Simulation summary

Nb2RuCo3 in R-3m (+1.5% biaxial strain in the (0001) plane) was studied in r²SCAN, where its mean density of states in a window of roughly ±0.2 eV centred on EF equals 1.464 states/eV per atom, its E(ε) − E(0) equals 7.390 meV per atom and its mean in-plane stress σ∥ (positive = tensile) equals 6.097 GPa.
Nb₅W₄Co in P4/mmm, no. 123 (+3% biaxial strain in the (100) plane) was studied in r²SCAN+SOC (remark: not the ground state; doubtful), where its mean density of states in a window of roughly ±0.2 eV centred on EF equals 0.720 states/eV per atom.
ZrW3Si2 in Fmm2 was studied in SOGGA11, where its mean density of states in a window of roughly ±0.2 eV centred on EF equals 0.774 states/eV per atom.
γ-Nb₄N₃ was studied in optB88-vdW, where its mean density of states in a window of roughly ±0.2 eV centred on EF equals 0.405 states/eV per atom.